DFT results

When SiSeS (P2$_{1}$/c) is calculated with vdW-DF3-opt2, the ΔH$_{f}$ is -0.52 eV/atom.

When TeO3 (Fd-3m) is calculated with HSE06, the ΔH$_{f}$ is -0.78 eV/atom. In the lab, TeO3 (R-3c) shows a formation enthalpy of -352 kJ/mol.

We ran r2SCAN+rVV10 on HfCaRb$_{2}$O$_{4}$ (P2/c) and found that its ΔH$_{f}$ is -2.89 eV/atom.

We ran r2SCAN on GaAl5Sb6 (P31m) and found that its ΔH$_{f}$ is -0.25 eV/atom.

We ran r2SCAN on theta-Ni$_{2}$Si and found that its ΔH$_{f}$ is -0.47 eV/atom. When Ni2Si (Pnma) is measured, the formation enthalpy is -33.5 kcal/mol (298 K, listed as formation energy).

We ran r2SCAN+rVV10 on W$_{10}$S$_{19}$ (Pmc2$_{1}$) and found that its ΔH$_{f}$ is -0.86 eV/atom.

We ran r2SCAN on LaSr$_{3}$H$_{9}$ (P4/mmm) and found that its ΔH$_{f}$ is -0.63 eV/atom.

We ran r2SCAN on ZnCsP (P$\bar{6}$m2) and found that its ΔH$_{f}$ is -0.54 eV/atom.

When BaLiB$_{3}$O$_{6}$ (C222$_{1}$) is calculated with r2SCAN, the ΔH$_{f}$ is -2.68 eV/atom.

We ran PBEsol on CsCl-type RuSi (Pm$\bar{3}$m) and found that its ΔH$_{f}$ is -0.72 eV/atom. Experimentally, RuSi (phase not stated) has a formation enthalpy of -84.5 kJ/mol (298 K).

When ScTaS (P4/nmm) is calculated with r2SCAN, the ΔH$_{f}$ is -1.29 eV/atom.

When Ni2BiTe (P4mm) is calculated with r2SCAN, the ΔH$_{f}$ is 0.01 eV/atom.